Calculated properties

Compound, Case, Functional, Remark, E_des of the etch product [eV]
adsorbate-free α-Al2O3(0001), "reaction AlCl3(CO)2* + 3 H* (on O) → Al vacancy holding 3 H + AlCl3(CO)2(g) at a top Al atom (originally bonded to 3 O), 1.37 nm² cell", HSE06-D3(BJ)//r²SCAN+rVV10, not checked against measurements; a state may be metastable; the last uptake includes an O atom's return to its site, 2.61
α-AlF3 (01-12) surface with one additional AlF3 unit on it, "reaction AlCl2* + F* → AlFCl2(g) at the added Al atom (originally bonded to 5 F), 1.92 nm² cell", rev-vdW-DF2//r²SCAN+rVV10, not checked against measurements; a state may be metastable, 2.61
amorphous HfO2 with 6.7 F per nm², "reaction Hf(NH3)* + 4 F* → Hf vacancy + HfF4(NH3)(g) at a top Hf atom (originally bonded to 5 F and 1 O), 1.19 nm² cell", ωB97M-V//r²SCAN+rVV10, "not checked against measurements; a state may be metastable; one patch of a glass that a learned potential made; the surface is metastable, as it has a lower form", 4.85